PBEsol on HSE06 geometries gives substitutional Au in Si (charge +1, spin 1, about Cs symmetry, nucleus: Si with 4 Si at 2.34 to 2.37 Å, 3.92 Å from the atom with the most spin) (remark: the ground state is unsure) a net spin on the atom (in its Voronoi cell) of 0.030 electrons.